We ran r2SCAN + transition-state theory with r2SCAN vibrations on Al₃Ni₅ [Cmmm, #65] (off-stoichiometric with 0.2 at% extra Al, axes chosen so that a < b) (remark: this method missed its lab check on diffusion in compounds; a lower path may exist) and found that its Arrhenius activation energy at 300 °C of the net-transport (not tracer) diffusivity of Al (along b) is 3.21 eV, its log10 of the net-transport (not tracer) diffusivity of Al in cm²/s at 100 °C (along b) is -46.4, its log10 of the net-transport (not tracer) diffusivity of Al in cm²/s at 300 °C (along b) is -31.3, its log10 of the net-transport (not tracer) diffusivity of Al in cm²/s at 400 °C (along b) is -27.0, its prefactor of the net-transport (not tracer) diffusivity of Al (along b) is 0.0009 cm²/s and its activation volume of the net-transport (not tracer) diffusivity of Al (along b) is 0.91 atomic volumes. When substitutional Re in diamond cubic elemental silicon [Fd3̄m, #227] (total magnetization (μB): 2 for q = +1, 1 for q = 0) is calculated with HISS (remark: this method missed its lab check), the transition level above valence band (+1/0) is 0.24 eV and the transition level below conduction band (+1/0) is 1.18 eV. When Si (Fd-3m) is measured, the defect level below the conduction band is 0.35 eV (single crystal, for Re, donor, DLTS).